Crystal, Symmetry, Case, Method, Remark, Result
rhombohedral Zn₂Hg₂MgTe₅, R3m, -, r²SCAN, -, a 4.496 angstrom; lattice parameter c 55.36 angstrom; ρ 6.140 g/cm^3; mean nearest-neighbour (NN) spacing 2.722 angstrom
In3NPSb, P3m1, -, PBEsol, -, ρ 5.793 g/cm^3; mean nearest-neighbour (NN) spacing 2.405 angstrom; a 4.025 angstrom; lattice parameter c 10.44 angstrom; average distance from the In site to its first coordination shell 2.499 angstrom
Ni3AgAu2In6, R-3, +3% biaxial strain in the (0001) plane, HSE06, -, calculated band-gap energy 0.00 eV
tetragonal ZnAgPd₂, P4/mmm, -, HSE03, -, Debye temperature derived from elastic moduli 276.2 K
cubic CrV, Pm3̄m, -, r²SCAN, -, density of electronic states g(E) within roughly 0.4 eV on either side of the Fermi level 1.044 states/eV per atom; maximum zone-centre vibrational frequency of the computational cell 324.8 cm^-1; mixing energy relative to V and Cr in the Im3̄m structure -83.36 meV per atom
orthorhombic In₃Ru₆TaZr₂, Cmmm, -, MACE-MPA-0 (machine-learned potential), -, compression modulus 180 GPa
tetragonal AlPt₂Mg, P4/mmm, -, r²SCAN, -, "density of electronic states g(E) within roughly 0.2 eV on either side of the Fermi level 0.263 states/eV per atom; average Fermi velocity 7.574 10⁵ m/s; direction-averaged Drude plasma frequency 6.504 eV; free-carrier plasma energy in the ab plane 6.093 eV; Drude plasma energy ħω_p along the c axis 7.257 eV; bulk resistivity × MFP, directional mean 13.38 10⁻¹⁶ Ω m²"
Pb2Sn2CdTe5, P3m1, -, PBEsol, doubtful, "mean clamped-ion dielectric constant 24.72; n_avg (long-wavelength limit, mean over directions) 4.972"
Rb2SnH6, P-3m1, -, HSE06, -, compression modulus 15 GPa
orthorhombic Sn₃TiO₈, Immm, -, HSE12s, -, maximum zone-centre vibrational frequency of the computational cell 814.4 cm^-1; mixing energy relative to SnO₂ and TiO₂ in the P42/mnm structure 24.23 meV per atom
tetragonal SnSiGe₂, P4̄m2, -2.25% biaxial strain in the (001) plane, PBEsol on HSE06 bands + spin-orbit coupling, -, "directionally averaged electron mobility at room temperature 386.9 cm² V⁻¹ s⁻¹; mean μ_e in the strained plane at room temperature 307.3 cm² V⁻¹ s⁻¹; 300 K electron mobility, perpendicular to the plane of strain 546.1 cm² V⁻¹ s⁻¹; hole mobility at room temperature averaged over directions in the strained plane 4082 cm² V⁻¹ s⁻¹"
TiAs2O6ClF, P3, -, r²SCAN+D3(BJ), doubtful, conduction-band effective mass 2.32 m0
tetragonal Zr₄Si₄Se₃S, I4mm, -, PET-OMAD-S (machine-learned potential), -, transverse elastic wave velocity in the polycrystal 3.549 km/s; Debye temperature derived from elastic moduli 449.8 K
orthorhombic AlMnF₅, Immm, +0.8% biaxial strain in the (100) plane, HSE06, -, frequency of the lowest Γ-point optical mode (negative values denote imaginary frequencies) 69.60 cm^-1
trigonal Zn₈SeTe₇, P3m1, -3% biaxial strain in the (10-10) plane, HSE06, -, volume 27.3 A^3/atom
tetragonal Cs₂N₃I, P4/mbm, -, PET-MAD-S 1.6 (machine-learned potential), -, isotropic shear modulus μ (Hill approximation) 8.93 GPa; Hill-averaged Young's modulus 22.25 GPa; single-crystal elastic constant C11 26.42 GPa; single-crystal elastic constant C12 10.29 GPa; single-crystal elastic constant C13 8.58 GPa; single-crystal elastic constant C33 23.77 GPa
Pt2Mo-type Ni₂V, Immm, "+1.6% biaxial strain in the (010) plane, other dimensions held", MEAM (force field), doubtful: it relaxed to a cell whose proportions differ from the given one's by over 8%, strain-induced change in total energy 9.879 meV per atom; average in-plane stress (σ_xx + σ_yy)/2 (tensile > 0) 7.800 GPa
B20 NiSi, P2₁3, -3% biaxial strain in the (001) plane, HSE06, -, frequency of the lowest Γ-point optical mode (negative values denote imaginary frequencies) 94.92 cm^-1
AsP3Te6, Cm, -, r²SCAN+D3(BJ), -, maximum zone-centre vibrational frequency of the computational cell 304.4 cm^-1; mixing energy relative to As₂Te₃ and P₂Te₃ in the C2/m structure 1.292 meV per atom
tetragonal InIr₂Sc₃, P4/mmm, -, PBEsol, -, compression modulus 109 GPa
Hf4O, Pm-3m, -, MACE-MPA-0 (machine-learned potential), -, frequency of the lowest Γ-point optical mode (negative values denote imaginary frequencies) 79.94 cm^-1
Ti2Al3, P4/m, -, AM05, -, density of electronic states g(E) within roughly 0.2 eV on either side of the Fermi level 0.616 states/eV per atom
monoclinic Co₃Ag₂Ir, P2/m, -, PBEsol, without LO-TO splitting, maximum zone-center phonon frequency (no LO-TO splitting) 255 cm^-1
monoclinic CuAg₂SiSSe₃, Cm, -, LDA, -, calculated band-gap energy 0.00 eV